- HgCd$_5$Se$_2$Te$_4$ [P3m1]: r2SCAN ρ$_{calc}$ 5.981 g/cc, average nearest-neighbor distance ⟨d$_{NN}$⟩ 2.757 Å, lattice parameter a 4.541 Å, lattice parameter c 22.24 Å, mean distance between the mercury site and the 4 closest atoms 2.823 Å
- ScCu$_3$In$_2$O$_6$ [P-3m1]: PBEsol (remark: without LO-TO splitting) maximum zone-center phonon frequency (no LO-TO splitting) 728 1/cm
- Ba$_2$SrNa [Cmmm]: OFR2 calculated bandgap 0.00 eV
- Na$_2$YLiI$_5$Br [P1]: r2SCAN (remark: doubtful) hole effective mass (harmonic mean over directions) 1.017 m_0
- LaYAuZn [P4mm]: r2SCAN average DOS within approximately ±0.2 eV of the Fermi level 0.756 states/eV per atom, average Fermi velocity 3.514 10⁵ m/s, isotropically averaged Drude plasma energy 3.753 eV, Drude ħω_p (ab-plane component) 4.099 eV, Drude plasma frequency for light polarized along c 2.941 eV, directionally averaged resistivity–mean free path product 15.26 10⁻¹⁶ Ω m²
- Pd2CuAl3 [P-3m1]: PBEsol ρ$_{0λ}$ along c 16.03 10⁻¹⁶ Ω m²
- CoNi$_5$ [P-6m2]: PET-OMat-S (machine-learned potential) formation energy per atom 0.01 eV/atom
- SrAuO$_2$ [C2/m]: r2SCAN+D4 volume per atom 15.7 Å³ per atom
- Rb$_3$K$_2$I$_5$ [Immm]: SevenNet-l3i5+D3(BJ) (machine-learned potential) formation energy per atom -1.70 eV/atom
- BVO$_4$ [I4$_1$/amd]: mBJ calculated bandgap 1.71 eV
- MAX-phase Nb$_2$GaC, +2.4% biaxial strain in the (11-20) plane: PET-MAD-S 1.6 (machine-learned potential) volume per atom 14.9 Å³ per atom
- TiNbV$_4$ [F-43m]: PBEsol isotropically averaged Drude plasma energy 3.751 eV, directionally averaged resistivity–mean free path product 6.610 10⁻¹⁶ Ω m², Poisson's ratio (Hill) 0.445, polycrystalline longitudinal sound velocity 5.602 km s⁻¹, transverse sound velocity v$_t$ of the polycrystalline aggregate 1.759 km s⁻¹, Debye temperature Θ$_D$ from the average sound velocity 244.6 K
- Cd$_2$OTe [I-42d], +1.5% biaxial strain in the (001) plane: r2SCAN lattice parameter a 5.883 Å, lattice parameter c 11.05 Å, ρ$_{calc}$ 6.396 g/cc, average nearest-neighbor distance ⟨d$_{NN}$⟩ 2.378 Å, shortest O nearest-neighbour distance 2.220 Å, largest O–ligand distance in the first coordination shell 2.220 Å
- CsRbSbF5 [Amm2]: WC (remark: doubtful: it includes the strain energy of another functional's geometry) formation energy referenced to the Cmcm phases of Rb$_2$SbF$_5$ and Cs$_2$SbF$_5$ 3.026 meV per atom
- Ti3Sn [Pm-3m], +1% uniaxial strain along [111], other dimensions held: PBEsol average DOS within approximately ±0.2 eV of the Fermi level 1.468 states/eV per atom, energy relative to the unstrained structure 1.340 meV per atom, uniaxial normal stress (compression negative) 2.393 GPa
- Ba$_3$RhO$_6$ [C2/m]: PBEsol+SOC (remark: not the ground state) average DOS within approximately ±0.2 eV of the Fermi level 0.360 states/eV per atom, largest single-site spin moment (m$_{max}$) 1.398 Bohr magnetons, largest single-atom μ$_{orb}$ (magnitude) 0.008 Bohr magnetons